Computed values

Within HSE06 with spin-orbit coupling, LiTlMg2Te3 (P3m1) is found to have a valley splitting energy at the top of the valence band with the HSE06 hybrid functional of 0.000 meV and a HSE06 lowest direct band gap minus fundamental band gap, both including spin–orbit coupling of 0.56 eV. InAlP2Se8 (#16) was studied in HSE06 with spin-orbit coupling, where its valley splitting energy at the top of the valence band with the HSE06 hybrid functional equals 0.000 meV.